amorphous ternary oxide containing gallium and zinc in a mole ratio of 5 to 1, Ga atom (bonded to 4 O at 1.78 to 1.87 Å), no defects, quench #5 by LAK on r2SCAN geometries (remark: such values missed their lab check; a learned potential made the glass; the sign means little, as η is near 1) => ⁷¹Ga quadrupole coupling C_Q (eQV_zz/h) -16.4 MHz
Ga2O3 in the amorphous phase, Ga atom (bonded to 4 O; 3.00 Å from the defect) at an O vacancy holding one H (charge -1; as H on metal; the missing O was bonded to 3 Ga; nearest metals Ga at 1.7 Å, Ga at 1.9 Å, Ga at 2.1 Å, Ga at 3.1 Å and Ga at 3.3 Å) by HSE06 on r2SCAN geometries (remark: such values missed their lab check; a learned potential made the glass; metals trap two of the electrons; includes a lasting rearrangement of the glass) => ⁷¹Ga quadrupole coupling C_Q (eQV_zz/h) 21.3 MHz
amorphous mixed oxide of indium, gallium and zinc in the atomic proportions 1:4:1, Ga atom (bonded to 4 O; 2.73 Å from the defect) at interstitial H (charge +1; as a hydroxyl; nearest metals Ga at 2.3 Å, Ga at 2.4 Å, Ga at 2.7 Å, Ga at 3.0 Å and Ga at 3.0 Å) by LAK on r2SCAN geometries (remark: such values missed their lab check; a learned potential made the glass) => ⁷¹Ga quadrupole coupling C_Q (eQV_zz/h) 21.6 MHz
a-InGaZnO4 model prepared by cooling at 3 K/ps, Ga atom (bonded to 4 O; 3.42 Å from the defect) at an O vacancy (charge 0; the missing O was bonded to 2 In and 2 Zn; nearest metals In at 1.9 Å, In at 1.9 Å, Zn at 2.2 Å, Zn at 2.3 Å and Ga at 3.4 Å) by LAK on r2SCAN geometries (remark: such values missed their lab check; a learned potential made the glass) => ⁷¹Ga quadrupole coupling C_Q (eQV_zz/h) -15.9 MHz
amorphous ternary oxide containing indium and gallium in a mole ratio of 1 to 2, Ga atom (bonded to 4 O; 3.34 Å from the defect) at an O vacancy holding one H (charge +1; as H on metal; the missing O was bonded to 2 Ga; nearest metals Ga at 1.8 Å, Ga at 2.0 Å, Ga at 2.7 Å, In at 3.3 Å and In at 3.6 Å) by DFT (r2SCAN) (remark: such values missed their lab check; a learned potential made the glass) => ⁷¹Ga quadrupole coupling C_Q (eQV_zz/h) -14.9 MHz, EFG tensor asymmetry 0.59
amorphous ternary oxide containing gallium and zinc in a mole ratio of 1 to 2, Ga atom (with a share of the trapped electrons; neighbours O at 1.83, 1.89 and 1.96 Å; nearest metal Zn at 2.55 Å; 1.4 Å from the defect) at an O vacancy (charge 0; the missing O was bonded to 1 Ga and 3 Zn; nearest metals Ga at 1.4 Å, Zn at 1.6 Å, Zn at 2.2 Å, Zn at 2.3 Å and Zn at 3.2 Å) by HSE06 on r2SCAN geometries (remark: such values missed their lab check; a learned potential made the glass) => ⁷¹Ga quadrupole coupling C_Q (eQV_zz/h) 23.9 MHz, EFG tensor asymmetry 0.80
amorphous mixed oxide of indium, gallium and zinc in the atomic proportions 3:2:1, Ga atom (bonded to 4 O at 1.82 to 1.88 Å), no defects, quench #4 by r2SCAN with semicore states (remark: such values missed their lab check; a learned potential made the glass) => ⁷¹Ga quadrupole coupling C_Q (eQV_zz/h) 10.9 MHz
amorphous ternary oxide containing indium and gallium in a mole ratio of 2 to 1, Ga atom (bonded to 5 O; 3.97 Å from the defect) at an O vacancy holding one H (charge +1; as H on metal; the missing O was bonded to 2 In and 2 Ga; nearest metals Ga at 1.8 Å, In at 2.2 Å, Ga at 2.3 Å, In at 2.4 Å and Ga at 3.4 Å) by LAK on r2SCAN geometries (remark: such values missed their lab check; a learned potential made the glass; the structure isn't a minimum in HSE06) => ⁷¹Ga quadrupole coupling C_Q (eQV_zz/h) 13.0 MHz
amorphous ternary oxide containing indium and gallium in a mole ratio of 1 to 5, Ga atom (bonded to 5 O at 1.84 to 2.27 Å), no defects, quench #5 by LAK on r2SCAN geometries (remark: such values missed their lab check; a learned potential made the glass; the sign means little, as η is near 1) => ⁷¹Ga quadrupole coupling C_Q (eQV_zz/h) -17.6 MHz
amorphous mixed oxide of indium, gallium and zinc in the atomic proportions 2:1:3, Ga atom (bonded to 4 O; to 5 O without the defect; 3.36 Å from the defect) at an O vacancy (charge 0; the missing O was bonded to 3 In and 1 Zn; nearest metals In at 2.2 Å, In at 2.3 Å, Zn at 2.4 Å, Zn at 3.2 Å and Zn at 3.2 Å) by HSE06 on r2SCAN geometries (remark: such values missed their lab check; a learned potential made the glass; it may ionize in a larger cell; includes a lasting rearrangement of the glass) => ⁷¹Ga quadrupole coupling C_Q (eQV_zz/h) 19.7 MHz
amorphous In-Ga-Zn oxide (In:Ga:Zn = 3:1:1), Ga atom (bonded to 4 O at 1.82 to 1.87 Å), defect-free, quenched sample 6 by r2SCAN with semicore states (remark: such values missed their lab check; a learned potential made the glass) => ⁷¹Ga quadrupole coupling C_Q (eQV_zz/h) 17.5 MHz
amorphous mixed oxide of indium, gallium and zinc in the atomic proportions 3:1:2, Ga atom (with a share of the trapped electrons; neighbours O at 1.87, 1.88 and 1.98 Å; nearest metal In at 2.64 Å; 1.83 Å from the defect) at an O vacancy (charge 0; the missing O was bonded to 2 In, 1 Ga and 1 Zn; nearest metals In at 1.7 Å, Ga at 1.8 Å, In at 2.7 Å, Zn at 2.7 Å and Ga at 3.6 Å) by DFT (r2SCAN) (remark: such values missed their lab check; a learned potential made the glass) => ⁷¹Ga quadrupole coupling C_Q (eQV_zz/h) -20.3 MHz, EFG tensor asymmetry 0.48
amorphous ternary oxide containing gallium and zinc in a mole ratio of 2 to 1, Ga atom (bonded to 4 O; 3.99 Å from the defect) at an O vacancy holding two H (charge 0; as two H on metals; the missing O was bonded to 2 Ga and 2 Zn; nearest metals Zn at 1.7 Å, Ga at 2.0 Å, Ga at 2.2 Å, Zn at 2.4 Å and Zn at 3.5 Å) by LAK on r2SCAN geometries (remark: such values missed their lab check; a learned potential made the glass) => ⁷¹Ga quadrupole coupling C_Q (eQV_zz/h) -12.6 MHz
amorphous ternary oxide containing indium and gallium in a mole ratio of 1 to 1, Ga atom (bonded to 4 O; 3.72 Å from the defect) at interstitial H (charge -1; as H on metal; nearest metals In at 1.8 Å, In at 2.0 Å, Ga at 3.1 Å, Ga at 3.5 Å and Ga at 3.7 Å) by DFT (r2SCAN) (remark: such values missed their lab check; a learned potential made the glass; usually not the lowest form at this charge) => ⁷¹Ga quadrupole coupling C_Q (eQV_zz/h) -14.6 MHz, EFG tensor asymmetry 0.73
amorphous Ga-Zn oxide (Ga:Zn = 1:1), Ga atom (bonded to 4 O; 2.81 Å from the defect) at interstitial H (charge -1; as H on metal; nearest metals Zn at 1.6 Å, Zn at 1.7 Å, Ga at 2.8 Å, Ga at 3.3 Å and Zn at 3.4 Å) by LAK on r2SCAN geometries (remark: such values missed their lab check; a learned potential made the glass; usually not the lowest form at this charge; includes a lasting rearrangement of the glass) => ⁷¹Ga quadrupole coupling C_Q (eQV_zz/h) -11.0 MHz
amorphous mixed oxide of indium, gallium and zinc in the atomic proportions 2:3:1, Ga atom (with a share of the trapped electrons; neighbours O at 1.92, 1.92 and 1.93 Å; nearest metal Zn at 2.54 Å; 1.42 Å from the defect) at an O vacancy with one H 2.5 Å away (charge -1; as H on metal; the missing O was bonded to 2 Ga and 1 Zn; the metals nearest to the vacant site are Ga at 1.4 Å, Zn at 1.6 Å, Ga at 2.9 Å, Ga at 3.4 Å and Zn at 3.4 Å) by HSE06 on r2SCAN geometries (remark: such values missed their lab check; a learned potential made the glass; metals trap two of the electrons, and in HSE06 such forms are almost never as stable as charge +1) => ⁷¹Ga quadrupole coupling C_Q (eQV_zz/h) -30.1 MHz, EFG tensor asymmetry 0.60
amorphous mixed oxide of indium, gallium and zinc in the atomic proportions 4:1:1, Ga atom (bonded to 4 O; 3.28 Å from the defect) at interstitial H (charge -1; as a hydroxyl; nearest metals In at 2.6 Å, In at 2.7 Å, In at 2.8 Å, Zn at 3.2 Å and In at 3.2 Å) by DFT (r2SCAN) (remark: such values missed their lab check; a learned potential made the glass; it may ionize in a larger cell; metals trap two of the electrons, and in HSE06 such forms are almost never as stable as charge +1) => ⁷¹Ga quadrupole coupling C_Q (eQV_zz/h) -14.4 MHz, EFG tensor asymmetry 0.69
amorphous mixed oxide of indium, gallium and zinc in the atomic proportions 1:3:2, Ga atom (bonded to 4 O; to 5 O without the defect; 2.38 Å from the defect) at an O vacancy holding one H (charge -1; as H on metal; the missing O was bonded to 2 Ga and 2 Zn; nearest metals Ga at 1.8 Å, Zn at 2.2 Å, Ga at 2.4 Å, Zn at 3.3 Å and Ga at 3.6 Å) by LAK on r2SCAN geometries (remark: such values missed their lab check; a learned potential made the glass; metals trap two of the electrons, and in HSE06 such forms are almost never as stable as charge +1) => ⁷¹Ga quadrupole coupling C_Q (eQV_zz/h) 21.3 MHz
amorphous mixed oxide of indium, gallium and zinc in the atomic proportions 1:2:1, Ga atom (bonded to 5 O; 3.74 Å from the defect) at interstitial H (charge -1; as H on metal; nearest metals Ga at 1.6 Å, Ga at 2.7 Å, Zn at 2.7 Å, Zn at 3.0 Å and Zn at 3.3 Å) by LAK on r2SCAN geometries (remark: such values missed their lab check; a learned potential made the glass; usually not the lowest form at this charge) => ⁷¹Ga quadrupole coupling C_Q (eQV_zz/h) 17.7 MHz